Calculated properties

Crystal  Space group  System  Theory  Formation energy from the elements [eV/atom]  expt.
SrAs  P-62m  -  r2SCAN meta-GGA  -1.29  -
TlF2  C2/c  -  r2SCAN+rVV10  -2.01  -
InCdAsS  R3m  -  r2SCAN meta-GGA  -0.58  -
KSeF5  I4mm  -  PBE0  -2.12  -
CsSrCl3  Pnma  -  r2SCAN+rVV10  -2.68  -
Sn₄AuCs₅  Cm  -  r2SCAN meta-GGA  -0.37  -
Al₂Au₃La  P6/mmm  -  DFT (PBE)  -0.61  -
YLF  Cmcm  -  DFT (PBE)  -3.65  -
Rb3YO3  C2/m  -  r2SCAN+rVV10  -2.12  -
NiFeSi  Pnma  -  DFT (PBE)  -0.42  -
CoMnTi₂  Fm3̄m  -  r2SCAN meta-GGA  -0.27  -
B1 lutetium nitride  -  -  HSE06 hybrid DFT  -1.87  formation enthalpy -339 kJ/mol (rock salt)
PbS₂O₆  R3̄  -  r2SCANh  -1.35  -
InCo₂LuO₆  Pmn2₁  without spin polarization  r2SCAN meta-GGA  -2.04  -
Mn₃MoB₄  Pmn2₁  -  r2SCAN meta-GGA  -0.43  -
NaLuO2  C2/c  -  r2SCAN meta-GGA  -3.06  -